Calculated properties

Task: estimate the r2SCAN meta-GGA result for the carbon-lanthanum pair (C_O–La_Hf) in m-hafnium(IV) oxide (at the O site with 3 Hf neighbors (average distance 2.08 Å), spin moment 1 μB in the +2 charge state and 2 μB in the +1 charge state, with the +1 charge state in a metastable structure) (remark: it has rearranged away from the named sites; one charge is never the lowest (negative U); a lower electronic state was found; such energies were too low in their lab check).
Answer: vertical emission energy for radiative electron capture at charge state +2 0.41 eV and vertical absorption energy for exciting an electron from the defect at charge +1 to the conduction band 2.39 eV

Q: What does HISS give for cobalt at the silicon position (Co_Si) in 3C-carborundum (net magnetization 0 μB (q = +1), 1 μB (q = 0)) (remark: such values missed their lab check)?
A: The vertical emission energy for radiative electron capture at charge state +1 is 1.45 eV, the vertical absorption energy for exciting an electron from the defect at charge 0 to the conduction band is 2.08 eV, the vertical emission energy for recombination of a valence band hole with the defect in charge state 0 is 0.68 eV and the Franck-Condon photoionization energy for hole release from charge +1 is 1.30 eV.

Task: estimate the HISS result for antimony at the yttrium position (Sb_Y) in cubic yttrium sesquioxide (6-coordinate Y site, mean Y–O bond length 2.28 Å, spin-only moments 0 μB (charge -2) and 1 μB (charge -3)) (remark: it has rearranged away from the named sites; one charge is never the lowest (negative U); the host also self-traps holes; such values missed their lab check).
Answer: vertical emission energy for recombination of a valence band hole with the defect in charge state -3 4.03 eV

Task: estimate the r2SCAN meta-GGA result for carbon at the oxygen position (C_O) in hexagonal lanthanum sesquioxide (P3̄m1, #164) (μ_tot(q = +6) = 0 μB, μ_tot(q = +5) = 1 μB, q = +5 in a metastable atomic configuration) (remark: it has rearranged away from the named sites; one charge is never the lowest (negative U); an unsure charge correction; such energies were too low in their lab check).
Answer: vertical emission energy for radiative electron capture at charge state +6 0.85 eV and vertical absorption energy for exciting an electron from the defect at charge +5 to the conduction band 2.91 eV

Q: What does DD-r2SCAN give for Fe on Ti's site in rutile TiO2 (P42/mnm) (net spin 4 μB at charge 0 and 5 μB at charge -1) (remark: depends on the cell's size; such values missed their lab check)?
A: The vertical emission energy for radiative electron capture at charge state 0 is 1.48 eV.

Task: estimate the r2SCAN meta-GGA result for Pt on Si's site next to S on Si's site in diamond cubic Si (Fd-3m) (net spin 1 μB at charge -1 and 0 μB at charge -2, in a metastable form at charge -1) (remark: it has rearranged away from the named sites; one charge is never the lowest (negative U); such energies were too low in their lab check).
Answer: vertical emission energy for radiative electron capture at charge state -1 0.46 eV and Franck-Condon photoionization energy for hole release from charge -1 0.32 eV

Q: What does DD-r2SCAN give for Ir on Al's site in wurtzite AlN (P63mc) (net spin 3 μB at charge -1 and 2 μB at charge -2) (remark: such values missed their lab check)?
A: The vertical emission energy for radiative electron capture at charge state -1 is 0.83 eV, the vertical absorption energy for exciting an electron from the defect at charge -2 to the conduction band is 2.83 eV, the vertical emission energy for recombination of a valence band hole with the defect in charge state -2 is 3.82 eV and the Franck-Condon photoionization energy for hole release from charge -1 is 5.82 eV.

Task: estimate the DD-r2SCAN result for La on Hf's site in HfZrO4 (Pc) (net spin 1 μB at charge 0 and 0 μB at charge -1) (remark: the same atoms are lower as another defect; such values missed their lab check).
Answer: vertical emission energy for radiative electron capture at charge state 0 3.78 eV

Task: estimate the HISS result for interstitial N in monoclinic ZrO2 (P21/c) (net spin 1 μB at charge +4 and 0 μB at charge +3, in a metastable form at charge +4) (remark: one charge is never the lowest (negative U); such values missed their lab check).
Answer: vertical emission energy for radiative electron capture at charge state +4 4.18 eV

Task: estimate the HISS result for the carbon-vacancy pair (C_Al–V_O) in alpha-aluminum(III) oxide (R3̄c, #167) (μ_tot(q = +1) = 0 μB, μ_tot(q = 0) = 1 μB, q = +1 in a metastable atomic configuration) (remark: it has rearranged away from the named sites; one charge is never the lowest (negative U); such values missed their lab check).
Answer: vertical emission energy for radiative electron capture at charge state +1 3.00 eV, vertical absorption energy for exciting an electron from the defect at charge 0 to the conduction band 6.78 eV, vertical emission energy for recombination of a valence band hole with the defect in charge state 0 2.67 eV and Franck-Condon photoionization energy for hole release from charge +1 6.45 eV